First-principles data

| crystal | system | theory | remark | lower limit of log10 of the uptake-rate ratio Cu(111)/Al₂O₃ at 150 °C | upper end of the range of log10(rate on Cu(111) / rate on Al₂O₃) for uptake at 150 °C |
|---|---|---|---|---|---|
| bare Cu(111) as against amorphous Al₂O₃ with 7.2 × 10¹⁴ OH/cm² | initial uptake of trimethylaluminium after the inhibitor acetic acid (100 Pa; a full layer wherever it stays), partial pressure of the precursor: 10 Pa | transition-state theory on r2SCAN+rVV10 (no better than guessing on published processes) | this method missed its lab check on sticking probabilities; first steps on ideal surfaces, not a film's selectivity; one patch of a glass that a learned potential made; the limits are for a further step that takes 1 s or no time; the slab has a lower form; this approach missed its lab check on selectivity; uptake on Al2O3 is rough; uptake on Cu(111) is rough | -3.1 | 2.6 |